We ran RPBE//rev-vdW-DF2 on Ru(10-15): cyclo[CCHCHCHCHCH]* → cyclo[CCCHCHCHCH]* + H* and found that its E_TS − E_IS, with the adsorbed reactant as initial state is 0.81 eV.